DFT results

When a 2-atom Co cluster on the clean Si₀.₅Ge₀.₅(100) surface with a p(2x2) buckled-dimer reconstruction (lowest-energy configuration found, surface reaction allowed) is calculated with rev-vdW-DF2 (remark: the same calculation in r2SCAN+rVV10 missed its lab check; an atom lies within the surface; it reacts with the surface, and a lower structure may well be missing), the binding energy per atom against isolated adatoms (positive if bound) is 0.46 eV, the energy per atom relative to the bulk metal is 0.15 eV and the binding energy per atom against free atoms (positive if bound) is 5.02 eV. We ran harmonic transition-state theory on RPBE//rev-vdW-DF2 on the step Mo((CH₃)₃CN)2(N(CH₃)₂)2* ⟶ Mo((CH₃)₃CN)2(CH₃NCH₂)(N(CH₃)₂)* + H* over Mo(321) bearing 5.4 × 10¹⁴ CH₃ cm⁻² (surface cell area 1.67 nm²) (remark: the barrier may be far too high, as the path may not begin at the reactant's lowest pose; the layer rearranges into a higher form than its reference, and a lower one may exist; the search may have missed a lower arrangement of the layer; may be too fast, as any rise to the separated fragments isn't counted) and found that its log10 of the reaction probability per collision from the gas (300 °C, if the layer doesn't block it) is -59.4. We ran r2SCAN+rVV10 on the reaction HF(g) → F(surface) + 1/2 H2(g) on initially bare Rh(100), after adsorbing 3.5 F per nm² (1.15 nm² cell) (remark: this method missed its lab check; its electronic state is in doubt) and found that its mean reaction energy (from zero up to this coverage) is -0.33 eV. We ran PBEsol on a Ni interstitial defect (Niᵢ) in zinc-blende SiC (charge state +1, 1 unpaired electron) (remark: sensitive to a small gap between the defect's levels) and found that its on-site force constant of Ni (softest direction) is 10.1 eV/Å², its on-site force constant of Ni (intermediate direction) is 14.6 eV/Å² and its on-site force constant of Ni (stiffest direction) is 16.5 eV/Å².